amorphous Ga-Zn-O with Ga:Zn = 1:1, O atom (bonded to 1 Ga and 2 Zn; 3.47 Å from the defect) at an O vacancy (charge 0; the missing O was bonded to 4 Zn; nearest metals Zn at 1.8 Å, Zn at 1.8 Å, Zn at 1.9 Å, Zn at 3.0 Å and Ga at 3.3 Å) by HSE06 on r²SCAN geometries (remark: such values missed their lab check; a learned potential made the glass) -> ¹⁷O C_Q 3.93 MHz
4H-silicon carbide, pair made of substitutional Ge on the Si site and substitutional Be on the Si site, 4H polytype, charge -2, on the Si site with 4 C at 1.89 to 1.90 Å, atom: C with 2 Si at 1.83 Å, 1 Be at 1.87 Å and 1 Ge at 1.91 Å, 1.9 Å from the defect by r2SCAN -> ground-state q_Bader(C) -2.43 e, Bader charge difference Δq of C (defective minus pristine crystal) 0.34 e
monoclinic hafnia (#14), pair made of H at an interstitial site and substitutional Nb on the Hf site, net magnetization 0 μB (q = +2), 1 μB (q = +1), metastable geometry for q = +1 by HSE06 (remark: the pair isn't bound at some charges; the host also self-traps holes; such energies were too low in their lab check) -> vertical emission energy for radiative hole capture at charge state +1 2.66 eV, E_opt (vertical), hole photoionization to the valence band from charge +2 4.50 eV
the gas-phase protolysis TaH3Cp2 + CH3CH2OH → TaH2(CH3CH2O)Cp2 + H2 by transition-state theory with Eckart tunneling on r²SCAN-D4//ωB97X-D3(BJ) (remark: the same calculation in ωB97M-V missed its lab check on rates) -> log₁₀ of the second-order rate constant (cm³ molecule⁻¹ s⁻¹) in the infinite-pressure limit at 100 °C -30.2, log₁₀ of the second-order rate constant (cm³ molecule⁻¹ s⁻¹) in the infinite-pressure limit at 200 °C -26.9, log₁₀ of the second-order rate constant (cm³ molecule⁻¹ s⁻¹) in the infinite-pressure limit at 300 °C -24.8, log₁₀ of the second-order rate constant (cm³ molecule⁻¹ s⁻¹) in the infinite-pressure limit at 400 °C -23.2
clean Mo(110), one impact of a neutral 25 eV Ar atom, incidence: normal, aim offset: 0.1 Å from the highest Mo, impact parameters: 0.10 Å (Mo, top) and 1.47 Å (Mo, 2.1 Å below top), slab: 0 K, frame: max. force on projectile by r²SCAN+rVV10 on r²SCAN geometries (remark: not checked against measurements; one trajectory, not a mean) -> potential energy V (zero for the slab at rest with the projectile far away) 18.57 eV
wurtzite gallium nitride, pair made of substitutional Mg on the Ga site and substitutional Ca on the Ga site, charge 0, spin 1, about C1 symmetry, nucleus: Ga with 4 N at 1.92 to 1.96 Å, 4.02 Å from the atom with the most spin by HSE06 -> e²qQ/h for ⁶⁹Ga 20.8 MHz, asymmetry parameter η 0.35, net unpaired spin inside the atomic Voronoi polyhedron -0.008 electrons, s-orbital spin population in the atom's PAW sphere -0.006 electrons, spin-up minus spin-down p occupation in the atom's PAW sphere -0.011 electrons, d-orbital spin population in the atom's PAW sphere 0.008 electrons
interstitial fluorine in amorphous indium gallium zinc oxide (In:Ga:Zn = 1:1:2), at a site where it rests at charge -1 as a fluoride ion, with F bonded to In at 2.14 Å, In at 2.22 Å, In at 2.36 Å, Zn at 2.42 Å, Fermi level at the conduction band minimum, against ½F2 by DD-PBE0 (remark: a learned potential made the glass; not checked against measurements; one site in one model) -> defect formation energy, q = -1 -3.13 eV
fluorinated (-111) surface of monoclinic HfO2 with 18.3 F atoms per nm², reaction Hf(tfac)3* + F* + Htfac(g) → Hf(tfac)4* + HF(g) (tfac = trifluoroacetylacetonate) at a top Hf atom (originally bonded to 6 F; already out on the surface, 6.3 Å from its lattice site), 1.31 nm² cell of a rebuilt version of the surface by RPBE//r²SCAN+rVV10 (remark: not checked against measurements; a state may be metastable; crowded by its periodic images; includes a rearrangement of the surface; the surface has many rebuilt forms, and lower ones may exist; the surface is metastable, as it has a lower form) -> ΔE of ligand uptake 1.35 eV
tetragonal (P42/nmc) Hf0.5Zr0.5O2 doped with Sr on 3.12% of the cation sites, with compensating vacancies on 1.56% and uncompensated vacancies on 1.56% of the O sites, fully relaxed, single Zr16Hf15SrO62 SQS by r²SCAN+rVV10 (remark: this method missed its lab check; the tetragonal cell is distorted, and is tetragonal only on average) -> ΔE vs. Pca2_1 21.6 meV per formula unit
surface step AlH2(N(CH3)2)* → AlH2* + N(CH3)2* on the Al/Ru-terminated RuAl(110) surface by rev-vdW-DF2 (remark: this method missed its lab check) -> Ea from the adsorbed reactant 1.05 eV, transition-state energy relative to the gas-phase reactant -2.77 eV
solid Zr(C11H19O2)4 (C11H19O2 has SMILES CC(C)C(=O)C=C([O-])CC(C)(C)C), hypothetical molecular crystal isostructural with its hafnium counterpart, space group C2/c, 2 formula units per primitive cell by rev-vdW-DF2 (remark: this method missed its lab check on differences between like compounds; this functional's sublimation energies depend on the pseudopotentials) -> vibrationless sublimation energy Δ_subE at 0 K 203.3 kJ/mol, ΔH_sub(298 K) 201.3 kJ/mol, cohesive energy of the crystal relative to unrelaxed molecules 214.2 kJ/mol, molecular relaxation energy (gas-phase minimum minus isolated molecule at its crystal geometry) -10.9 kJ/mol
hydroxylated α-Al2O3(0001) with a bridging OH density of 15.3 nm⁻², band of the rock of CH3 bonded to O (4 modes per cell) at the reacting site after the step O-H* + SiPh(OMe)3 → O-SiPh(OMe)2* + MeOH, A_cell = 1.4 nm² by PBEsol (remark: not checked against measurements; the product may have lower forms; rough, from few k-points) -> total in-plane IR intensity per cell (both components added) 110 km/mol
the reactant complex of the gas-phase addition MoO2Br2 + HCOOH → MoO(HCOO)(OH)Br2, singlet by PW6B95-D3(BJ)//ωB97X-D3(BJ) (remark: not checked against measurements) -> H(298 K) − ΣH(free reactants, 298 K) -42.8 kJ/mol
reactant complex of the gas-phase abstraction TiCpCl3 + SiCl3 → TiCpCl2 + SiCl4, doublet spin state by ωB97X-D3(BJ) -> distance between the Ti and Cl atoms whose bond is broken in the reaction 2.22 angstrom, titanium-chlorine bond order from Mayer analysis for the bond that the reaction breaks 1.08, Si-Cl bond distance (bond that forms during the reaction) 3.27 angstrom, MBO of the Si–Cl bond that forms in the reaction 0.06
Fe-doped wurtzite GaN with Fe on 16.7% of cation sites, fully relaxed, single Ga40Fe8N48 SQS by r²SCAN+rVV10 (remark: an electronic state is unsure) -> effective number of nearest neighbors of Ga 4.0, mean interatomic distance from Ga to its bonded neighbors 1.945 angstrom, effective number of nearest neighbors of Fe 4.0, mean interatomic distance from Fe to its bonded neighbors 1.967 angstrom, effective number of nearest neighbors of N 4.0, mean interatomic distance from N to its bonded neighbors 1.948 angstrom
C dangling bond (backed by three C) near the SiO2/diamond(111) interface, 0.7 Å into the diamond from interface 1, total charge 0, reaction: C• + HF → C-F + H by r2SCAN (remark: one path at one site in one model; not checked against measurements) -> EIS − E(DB⁰) − E(HF, gas) -0.22 eV, energy of the transition state with respect to the neutral dangling bond plus free HF 2.81 eV, final-state energy, EFS, with the bare neutral dangling bond and HF in the gas phase as the energy zero 1.97 eV, ΔE_rxn (separated reactants → separated products) 2.00 eV
interfacial O-vacancy–2H complex at the Al2O3/GaAs(001) interface with Ga termination, 0.1 Å into the amorphous Al2O3 from interface 1, the upper cation-terminated (001) face of GaAs against Al2O3 by TASK (remark: one site in one model; includes a wider rearrangement of the stack; the same calculation in HSE06 missed its lab check) -> energy of the +2/0 transition level relative to the valence-band edge of GaAs 0.62 eV, energy of the 0/-2 transition level relative to the valence-band edge of GaAs 1.28 eV
monoclinic zirconium dioxide, pair made of substitutional Nb on the Zr site and substitutional Cl on the O site, charge -1, spin 1/2, on the O site with 3 Zr at a mean 2.09 Å, about C1 symmetry, nucleus: O with 3 Zr at 2.12 to 2.18 Å and 1 Nb at 2.20 Å, 2.2 Å from the atom with the most spin by PBEsol on HSE06 geometries -> ¹⁷O Fermi contact term 0.10 MHz, axial component of the ¹⁷O hyperfine tensor, (A∥ − A_iso)/2 -5.07 MHz, electric quadrupole interaction constant eQV_zz/h of O-17 -0.81 MHz, net unpaired spin inside the atomic Voronoi polyhedron 0.046 electrons
Zr substituting for Hf at the 180° domain wall on (010) in ferroelectric orthorhombic (Pca2_1) HfO2, tetragonal pattern preserved, polar layers aligned, ε = -2% biaxial ⊥ polar axis, q = 0, site (0, 0, 0) in the non-polar parent cell, 52 Å² of wall per defect, O kept within its cation tetrahedron during wall motion by r²SCAN+rVV10 (remark: not checked against measurements) -> activation energy for the domain wall to step through the defect (easier direction) 0.117 eV, barrier to the wall stepping through the defect in the less favourable direction 0.165 eV, Ea for domain-wall motion past the defect (overall, easy direction) 0.203 eV, overall DW propagation barrier across the defect site (harder direction) 0.209 eV, domain-wall motion barrier without the defect, for the same wall area 0.163 eV
clean Pt(111), surface Pt atom (bonded to 9 Pt, and to C of the adsorbate; 0.1 Å above the adsorbate-free surface's top heavy atom; one of 5 alike) beside the adsorbed product of the step W(CO)6 → W(CO)5* + CO*, θ = 0.94 nm⁻² by r²SCAN on r²SCAN+rVV10 geometries (remark: the program warned about the relaxation's electronic state; the product may have lower forms) -> Bader atomic charge q(Pt) in the electronic ground state 0.03 e, final-state Bader charge of Pt, including the core-hole charge 0.10 e, spread of the Pt 4f7/2 initial-state shifts across like atoms (highest minus lowest) 0.09 eV
w-Zn0.67Mg0.33O with 12.5% Al and 6.25% compensating vacancies on the cation sublattice, zero external stress, single Zn23Mg16Al6O48 SQS cell, concerted ferroelectric switching via layered hexagonal geometry by r²SCAN+rVV10 (remark: this method missed its lab check; real films switch at far lower fields) -> intrinsic coercive field from max. dE/dP along the path, forward switching 9.1 MV/cm, intrinsic coercive field from the maximum slope of the switching path, backward 8.4 MV/cm
hexagonal La2O3(0001) surface, bare, etch step *OH + *OH → *O + H2O(g) (H2O forming from OH and a neighbouring OH; once the site has reacted with 2 HCl), 1.20 nm² slab model by HSE06-D3(BJ)//r²SCAN+rVV10 (remark: not checked against measurements; other bonds change too; the initial surface may have a lower form) -> ΔE_rxn (to separated products) 1.41 eV, E(adsorbed products) − E(reactants), before desorption 0.68 eV
AlAs (F-43m), recoiling Al atom, bonded to 4 As, 144-atom cell at 0 K, kicked along [-1 1 0.2], 43° from pointing at a bonded neighbour, on a line that passes 0.6 Å from the Al atom 4.0 Å ahead by r²SCAN molecular dynamics -> greatest distance of the primary recoil atom from its original site for an initial kinetic energy of 6.91 eV 2.65 angstrom, greatest distance of the primary recoil atom from its original site for an initial kinetic energy of 8.29 eV 3.01 angstrom, greatest distance of the primary recoil atom from its original site for an initial kinetic energy of 9.95 eV 3.65 angstrom, greatest distance of the primary recoil atom from its original site for an initial kinetic energy of 10.9 eV 5.12 angstrom, greatest distance of the primary recoil atom from its original site for an initial kinetic energy of 11.9 eV 5.27 angstrom
c-boron nitride, B-on-N antisite defect, charge +3, spin 1/2, about C1 symmetry, nucleus: N with 4 B at 1.55 to 1.58 Å, 2.02 Å from the atom with the most spin by HSE06 (remark: this charge is never the stable one) -> isotropic part of the nitrogen-14 hyperfine tensor 30.4 MHz, nitrogen-14 anisotropic hyperfine parameter (A∥ − a)/2 6.55 MHz, ¹⁴N nuclear quadrupole coupling constant 0.80 MHz, asymmetry parameter η 0.44, net unpaired spin inside the atomic Voronoi polyhedron 0.108 electrons, s-orbital spin population in the atom's PAW sphere 0.011 electrons
Ga_Si near the SiO2/Al0.25Ga0.75N polar-face interfaces, N-face (000-1) Al0.25Ga0.75N/a-SiO2 interface 2, site 5.8 Å into the SiO2, bonded to 4 O by HSE06 (remark: one site in one model; a metastable level; includes a wider rearrangement of the stack; involves a charge at which the stack's own anions bond to each other; this method missed its lab check) -> energy of the +1/0 transition level relative to the valence-band edge of Al0.25Ga0.75N 0.91 eV, distance below the Al0.25Ga0.75N CBM of the Fermi level at which charge states +1 and 0 have equal formation energy 2.81 eV, thermodynamic transition level ε(+1/0) relative to the valence band maximum of amorphous SiO2 1.74 eV, depth of the (+1/0) defect level below the conduction band edge of amorphous SiO2 5.73 eV
(0001) surface of β-Si3N4 bearing 6.0 NH2 and 6.0 NH per square nanometer, band of the N-H stretch of hydrogen-bonded NH bonded to two Si (one mode per cell) at the reacting site after the step Ru(chd)(CO)3 → Ru(chd)(CO)2* + CO (chd = 1,3-cyclohexadiene), A_cell = 1.5 nm² by r²SCAN+rVV10 (remark: not checked against measurements; the product may have lower forms) -> IR intensity per cell with the field normal to the surface 8.1 km/mol
W diffusion along the coincidence interface of Mo(110) with β-Si3N4(0001), matched at 15:2 surface cells, rotated by 19.5°, Si3N4 strained by 3.6% and 1.5% by RPBE (remark: the same calculation in r2SCAN missed its lab check; an idealized interface) -> Em of the substitutional W–Mo vacancy pair along [-111] 2.89 eV, Em of the substitutional W–Mo vacancy pair along [1-12] 2.89 eV, W interstitial/interstitialcy migration energy, [-111] direction 4.06 eV, W interstitial/interstitialcy migration energy, [1-12] direction 4.06 eV
Ba+W co-substituted Hf0.5Zr0.5O2 with the tetragonal P42/nmc structure (cation-site fractions: 6.25% Ba, 6.25% W), fully relaxed, single Hf14Zr14Ba2W2O64 SQS by LDA (remark: the same calculation in r2SCAN+rVV10 missed its lab check; the tetragonal cell is distorted, and is tetragonal only on average) -> ΔE vs. Pca2_1 -20.0 meV per formula unit
gaseous Fe(acac)3⁺, triplet, cation of: tris(acetylacetonato)iron by PBE0-D3(BJ)//ωB97X-D3(BJ) (remark: a ground state's spin is unsure) -> electronic energy of the septet relative to the triplet 0.02 eV
perovskite SrZrO3 with 2 K on the Sr site and 1 O vacancy in 8 formula units, cell relaxed to zero stress, most favorable configuration found, in space group Pm, pseudocubic coordinate system with a ≤ b ≤ c by PBEsol (remark: not checked against measurements; includes local shifts around the defects) -> site-averaged Zr polar displacement δa 0.017 angstrom, mean polar off-centring of zirconium along the b axis 0.008 angstrom, average polar displacement of Zr along c 0.000 angstrom
breaking of the Sc-O bond in a cluster model of Sc2O3, ScF2(H2O)-OSc(OH)2(H2O), on reaction with H3PO4 in the aqueous phase, 3 additional explicit water molecules, 1 M etchant, pathway in which the metal first binds the incoming group by ωB97M-V/C-PCM//B3LYP-D4 (remark: this method missed its lab check; the change with temperature is unreliable; the metal has fewer neighbors than in many solids, so may react far more easily than its film; the metal may hold too few waters; ωB97M-V's barriers on metals are below measured ones; forms with a further bridge, which can be much lower, were left out) -> decadic logarithm of the Eyring–Polanyi rate per bond in s⁻¹ at 80 °C with etchant at 1 mol dm⁻³ 5.4, decadic logarithm of the Eyring–Polanyi rate per bond in s⁻¹ at 160 °C with etchant at 1 mol dm⁻³ 6.6
substitutional carbon (C_O) with additional hydrogen near the a-Al2O3/a-InGa3Zn2O8 heterointerface, d_int = 1.0 Å (in a-InGa3Zn2O8, from interface #1) by r2SCAN (remark: one site in one model; a metastable level in HSE06; the glass itself may hold the carrier; includes a wider rearrangement of the stack; the same calculation in HSE06 missed its lab check) -> thermodynamic transition level ε(0/-1) relative to the valence band maximum of amorphous InGa3Zn2O8 1.37 eV